First-principles data

DFT (PBE) predicts that neutral Vac_Li in LiC (space group Immm) (C-rich case, periodic cell with 32 atoms) has a ΔEf of 4.04 eV.
DFT-LDA predicts that the (110) surface of Fe2CoNi (space group Pmmm) (8.1 Å film) has an electron work function of 4.98 eV.
DFT (PBE) gives the (112̄0) surface plane of Cu₂GaAlO₄ (space group P3̄m1) (4.4 Å thin film) a CBM depth below vacuum of 3.77 eV.
DFT-LDA gives a neutral Ge-on-Si antisite in Si2CGe (space group P-4m2) (under -1% of biaxial strain in the (001) plane (on the ordered crystal's own axes), 32-atom cell) an electronic DOS in a window of about ±0.4 eV centered on the Fermi energy of 0.141 states/eV per atom.
rev-vdW-DF2 gives neutral Te_W (next to 3 Se and 3 Te) in ordered WSe₁.₅Te₀.₅ (space group P3m1) (24-atom simulation cell) an average outward relaxation of the first-neighbor shell around the defect of 0.241 Å and a maximum displacement of a host atom from its unrelaxed position of 0.528 Å.
DFT (PBEsol) gives the (110) surface of B2 MgAu (space group Pm-3m) (4.6 Å film) a surface energy of 0.96 J/m^2.
r2SCAN meta-GGA gives a neutral Si vacancy (site 5 of 10) in SnGeSi14 (space group Cm) (32-atom cell, from the pure elements) (remark: doubtful: it includes the strain energy of another functional's geometry) a ΔEf of 2.24 eV.
DFT (PBE) gives neutral Cᵢ in TiSiC₂ (space group P3m1) (36-atom supercell, referenced to the pure elements) a ΔEf of 1.92 eV.
WC gives the (001) surface plane of AuIn₂Sn₂ (space group C2/m) (12.7 Å thin film) an electronic DOS in a window of about ±0.2 eV centered on the Fermi energy of 0.493 states/eV per atom.
DFT (PBE) predicts that Cl_S (next to 4 Zn) in MgZnSSe (space group P3m1) (1 in every 12 substituted) (remark: doubtful) has a net spin magnetization integrated over the cell of 0.481 Bohr magnetons and a highest spin moment of any atom of 0.017 Bohr magnetons.
PET-MAD-S 1.6 (machine-learned potential) gives the (110) surface plane of LiPd₂Cu (space group Fm3̄m) (8.5 Å thin film) a surface energy of 1.40 J/m^2.
GLLB-SC gives an ultrathin sheet of ordered MoS₀.₅Se₁.₅ (space group P2₁/m) (number of layers: 1) a directionally averaged hole effective mass (harmonic mean) of 0.634 m0.